DFT results

one adsorbed Ge atom on an Ag(111) substrate by r2SCAN+rVV10 → distance to the nearest Ag atom (at its lowest site) 2.55 Å, height above the clean surface's outermost atom (at its lowest site) 1.88 Å, Bader charge (at its lowest site) 0.18 e, magnitude of its Hirshfeld spin moment (at its lowest site) 0.00 μB, energy in the hcp hollow less that in the fcc hollow 0.058 eV